a-InGaZnO4 obtained at a quenching rate of 3 K ps⁻¹, O atom (bonded to 2 In and 2 Zn at 1.97 to 2.30 Å), defect-free, quenched sample 3 by DFT (r2SCAN) (remark: such values missed their lab check; a learned potential made the glass) → quadrupole coupling C_Q of ¹⁷O 2.33 MHz, field-gradient asymmetry η 0.34
amorphous InGaZnO_x (In/Ga/Zn molar ratio 1/3/6), O atom (bonded to 1 Ga and 3 Zn; 3.55 Å from the defect) at interstitial H (charge -1; as a hydroxyl; nearest metals Zn at 2.4 Å, Ga at 2.4 Å, Zn at 2.6 Å, Ga at 2.9 Å and Zn at 3.2 Å) by DFT (r2SCAN) (remark: such values missed their lab check; a learned potential made the glass; it may ionize in a larger cell; metals trap two of the electrons, and in HSE06 such forms are almost never as stable as charge +1) → quadrupole coupling C_Q of ¹⁷O -3.20 MHz, field-gradient asymmetry η 0.72
amorphous InGaZnO_x (In/Ga/Zn molar ratio 1/2/1), O atom (bonded to 1 In, 2 Ga and 1 Zn; 2.94 Å from the defect) at interstitial H (charge -1; as H on metal; nearest metals Ga at 1.6 Å, Ga at 2.4 Å, Ga at 2.7 Å, Ga at 2.8 Å and Zn at 3.4 Å) by HSE06 on r²SCAN geometries (remark: such values missed their lab check; a learned potential made the glass; usually not the lowest form at this charge) → quadrupole coupling C_Q of ¹⁷O 1.89 MHz
amorphous In-Ga oxide (In:Ga = 2:1), O atom (bonded to 3 In and 1 Ga; 3.05 Å from the defect) at an O vacancy holding one H (charge +1; as H on metal; the missing O was bonded to 2 In and 1 Ga; nearest metals In at 1.9 Å, In at 2.1 Å, Ga at 2.6 Å, Ga at 3.1 Å and Ga at 3.3 Å) by HSE06 on r²SCAN geometries (remark: such values missed their lab check; a learned potential made the glass) → quadrupole coupling C_Q of ¹⁷O -2.40 MHz
amorphous In-Ga-Zn oxide (In:Ga:Zn = 4:2:3), O atom (bonded to 4 In; 2.66 Å from the defect) at interstitial H (charge -1; as H on metal; nearest metals Zn at 1.6 Å, In at 1.9 Å, In at 2.4 Å, In at 3.1 Å and In at 3.2 Å) by DFT (r2SCAN) (remark: such values missed their lab check; a learned potential made the glass; usually not the lowest form at this charge; includes a lasting rearrangement of the glass) → quadrupole coupling C_Q of ¹⁷O -3.70 MHz, field-gradient asymmetry η 0.04
amorphous InGaZnO_x (In/Ga/Zn molar ratio 5/1/3), O atom (bonded to 2 In and 2 Zn; 3.10 Å from the defect) (the lower in coupling of 2 such) at an O vacancy (charge 0; the missing O was bonded to 3 In and 1 Zn; nearest metals Zn at 1.6 Å, In at 2.0 Å, In at 2.2 Å, In at 2.4 Å and In at 3.6 Å) by LAK on r²SCAN geometries (remark: such values missed their lab check; a learned potential made the glass; it may ionize in a larger cell) → quadrupole coupling C_Q of ¹⁷O -3.29 MHz
amorphous Ga-Zn mixed oxide with a molar Ga-to-Zn ratio of 1:2, O atom (bonded to 1 Ga and 3 Zn; 3.25 Å from the defect) at interstitial H (charge -1; as a hydroxyl; nearest metals Ga at 2.4 Å, Zn at 2.5 Å, Zn at 2.5 Å, Zn at 2.6 Å and Zn at 3.0 Å) by HSE06 on r²SCAN geometries (remark: such values missed their lab check; a learned potential made the glass; it may ionize in a larger cell; metals trap two of the electrons, and in HSE06 such forms are almost never as stable as charge +1) → quadrupole coupling C_Q of ¹⁷O 2.08 MHz
amorphous InGaZnO_x (In/Ga/Zn molar ratio 3/1/2), O atom (bonded to 1 In, 1 Ga and 1 Zn; 3.67 Å from the defect) at an O vacancy (charge 0; the missing O was bonded to 2 In and 1 Ga; nearest metals In at 1.5 Å, In at 1.6 Å, Ga at 2.9 Å, Ga at 3.1 Å and In at 3.4 Å) by LAK on r²SCAN geometries (remark: such values missed their lab check; a learned potential made the glass; it may ionize in a larger cell; includes a lasting rearrangement of the glass) → quadrupole coupling C_Q of ¹⁷O 4.37 MHz
amorphous In-Zn mixed oxide with a molar In-to-Zn ratio of 1:3, O atom (bonded to 2 In and 2 Zn; 3.17 Å from the defect) at an O vacancy (charge +2; the missing O was bonded to 4 In; nearest metals In at 2.2 Å, In at 2.5 Å, In at 2.6 Å, In at 2.6 Å and Zn at 2.9 Å) by LAK on r²SCAN geometries (remark: such values missed their lab check; a learned potential made the glass) → quadrupole coupling C_Q of ¹⁷O 2.24 MHz
amorphous InGaZnO_x (In/Ga/Zn molar ratio 4/1/1), O atom (bonded to 1 In, 1 Ga and 1 Zn at 1.88 to 2.14 Å), defect-free, quenched sample 2 by LAK on r²SCAN geometries (remark: such values missed their lab check; a learned potential made the glass) → quadrupole coupling C_Q of ¹⁷O 3.63 MHz
amorphous InGaZnO_x (In/Ga/Zn molar ratio 2/2/1), O atom (bonded to 3 In and 1 Ga; to 2 In and 1 Ga without the defect; 3.80 Å from the defect) at interstitial H (charge -1; as H on metal; nearest metals In at 1.8 Å, In at 2.1 Å, Ga at 3.3 Å, Zn at 3.4 Å and In at 3.6 Å) by DFT (r2SCAN) (remark: such values missed their lab check; a learned potential made the glass; usually not the lowest form at this charge) → quadrupole coupling C_Q of ¹⁷O 3.40 MHz, field-gradient asymmetry η 0.87
amorphous InGaZnO_x (In/Ga/Zn molar ratio 1/1/4), O atom (bonded to 1 In and 3 Zn; 3.33 Å from the defect) at an O vacancy (charge 0; the missing O was bonded to 1 In, 1 Ga and 1 Zn; nearest metals In at 1.9 Å, Zn at 2.0 Å, Ga at 2.0 Å, Zn at 3.2 Å and Zn at 3.3 Å) by LAK on r²SCAN geometries (remark: such values missed their lab check; a learned potential made the glass; it may ionize in a larger cell) → quadrupole coupling C_Q of ¹⁷O -2.00 MHz